Computed values

Calculations on an O atom (bonded to 3 Ga at 1.85 to 1.99 Å) in amorphous In-Ga oxide (In:Ga = 1:5) (defect-free, quenched sample 5) with HSE06 on r²SCAN geometries (remark: such values missed their lab check; a learned potential made the glass) yield a ¹⁷O quadrupolar coupling constant C_Q of 5.74 MHz.
Calculations on an O atom (bonded to 2 In and 1 Ga; 3.05 Å from the defect) at interstitial H (charge -1; as H on metal; nearest metals In at 1.8 Å, In at 2.1 Å, Ga at 2.7 Å, Ga at 2.8 Å and In at 3.2 Å) in amorphous 2:3:1 indium-gallium-zinc oxide with HSE06 on r²SCAN geometries (remark: such values missed their lab check; a learned potential made the glass; the structure isn't a minimum in HSE06; usually not the lowest form at this charge; includes a lasting rearrangement of the glass; the sign means little, as η is near 1) yield a ¹⁷O quadrupolar coupling constant C_Q of 3.71 MHz.